Simulation summary

r2SCAN+rVV10 predicts that one He atom in non-crystalline SiO2 of normal mass density from a bond-switching simulation (guest stationary in the most stable position of one cell, its centre 3.07 Å from the nearest atom of the empty glass, nearest guest–host pair He–O at 3.08 Å) (remark: the glass is a bond-switching model) has a harmonic wavenumber of the guest with the glass held still (highest mode) of 110 cm-1 and a harmonic wavenumber of the guest with the glass held still (2nd highest mode) of 70 cm-1.
DFT (r2SCAN) predicts that an O atom (bonded to 2 In and 1 Ga; 3.14 Å from the defect) at an O vacancy holding one H (charge -1; as H on metal; the missing O was bonded to 1 In, 1 Ga and 1 Zn; nearest metals In at 2.0 Å, Zn at 2.0 Å, Ga at 2.0 Å, Ga at 3.0 Å and Zn at 3.7 Å) in low-density amorphous InGaZnO4 (4.75 g/cm³) (remark: such values missed their lab check; a learned potential made the glass; it may ionize in a larger cell; metals trap two of the electrons, and in HSE06 such forms are almost never as stable as charge +1) has a quadrupole coupling C_Q of ¹⁷O of -5.32 MHz and a field-gradient asymmetry η of 0.86.
rev-vdW-DF2 predicts that MoBr4 adsorbed on Mo(110) precovered with 14.3 Zn per nm² (1.12 nm² cell) (remark: this method missed its lab check on clean surfaces) has an adsorption energy (negative if bound) of -2.35 eV.
rev-vdW-DF2 predicts that the reaction Cu(acac)* → Cu(CH3C(O)CHC(CH2)O)* + H* on Cu(111) (acac: acetylacetonate) has a C-H distance in the transition state (breaking bond) of 1.70 Å, a magnitude of the transition state's imaginary frequency (rigid slab) of 978 cm-1, a net Bader charge on the adsorbate in the transition state of -0.48 e and a zero-point correction to the forward barrier of -0.21 eV.
r2SCAN+rVV10 gives a surface Ru atom (bonded to H and 9 Ru; level with the adsorbate-free surface's top heavy atom; one of 2 alike) beside the adsorbed product of the step Ru(EtCp)2 → C14H17Ru* + H* (Ru(EtCp)2 dissociates at a C-H bond of an ethyl's CH3) on adsorbate-free Ru(0001) (coverage 0.99 × 10¹⁴ cm⁻²) (remark: the product may have lower forms) a bond length Ru-H of 1.87 Å, a shortest bond length Ru-Ru of 2.56 Å and a longest bond length Ru-Ru of 2.81 Å.
r2SCAN on r2SCAN+rVV10 geometries predicts that a P atom (bonded to 3 H, and to Hf of the surface) of intact adsorbed PH3 on bare m-HfO2(-111) surface (coverage 0.76 × 10¹⁴ cm⁻²) has a Bader charge of P (ground state) of 1.44 e, a Bader charge of P (with the core hole, counting its charge) of 0.31 e and an adsorbate's gain of Bader electrons with the core hole (which overstates the charge transfer) of 0.20.
r2SCAN-D4//ωB97X-D3(BJ) predicts that the gas-phase dissociative electron attachment e⁻ + IrCl(CO)3 → IrCl(CO)2⁻ + CO (remark: not checked against measurements) has a thermochemical threshold energy at 0 K of -0.60 eV.
DFT (r2SCAN) gives an O atom (bonded to 1 In and 3 Zn; 2.91 Å from the defect) at an O vacancy (charge 0; the missing O was bonded to 1 In, 1 Ga and 1 Zn; nearest metals Ga at 1.4 Å, Zn at 1.5 Å, In at 2.8 Å, Ga at 3.3 Å and Zn at 3.5 Å) in a-In–Ga–Zn–O with cation ratio In:Ga:Zn = 1:1:4 (remark: such values missed their lab check; a learned potential made the glass) a quadrupole coupling C_Q of ¹⁷O of -3.29 MHz and a field-gradient asymmetry η of 0.31.